First-principles data

Formula	Space group	Method	Formation enthalpy [eV atom⁻¹]
Mn2CoAgSb2	R3m	MACE-MPA-0 (machine-learned potential)	0.04